r²SCAN predicts that a H<sub>i</sub> center in m-zirconia (q = -1) has a mean Bader charge per atom for 2 Zr atoms lying 2.0 Å from the defect center of 2.58 e, an O Bader charge averaged over 2 atoms of the type with the lower signed value among 2 types 2.2 Å from the defect center of -1.34 e, a q<sub>Bader</sub>(O) for one atom 2.2 Å from the defect center (higher of 2 distinct values at this distance) of -1.28 e, a Bader charge on a single O atom at 2.3 Å from the defect centre of -1.29 e, a Bader charge on a single Zr atom at 2.4 Å from the defect centre of 2.65 e and an O Bader charge averaged over 2 atoms of the type with the lower signed value among 2 types 2.6 Å from the defect center of -1.36 e.
r²SCAN predicts that the N<sub>O</sub>-C<sub>O</sub> associate in monoclinic ordered Hf<sub>0.5</sub>Zr<sub>0.5</sub>O<sub>2</sub> (space group Pc, monoclinic) (polar orthorhombic, plane-by-plane Hf/Zr (001) stacking, charge q = +3, at the O position with 2 bonds to Hf (d = 2.04–2.13 Å) and 1 to Zr (d = 2.17 Å) and that with 2 bonds to Hf (d = 2.13–2.25 Å) and 2 to Zr (d = 2.13–2.26 Å)) has a Bader charge on a single Zr atom at 3.0 Å from the defect centre of 2.65 e, a Bader charge on a single O atom at 3.1 Å from the defect centre of -1.33 e, a mean Bader charge per atom for 2 O atoms lying 3.3 Å from the defect center of -1.35 e, a Bader charge on a single Hf atom at 3.3 Å from the defect centre of 2.65 e, a Bader charge on a single O atom at 3.4 Å from the defect centre of -1.35 e and a Bader charge on a single Zr atom at 3.6 Å from the defect centre of 2.67 e.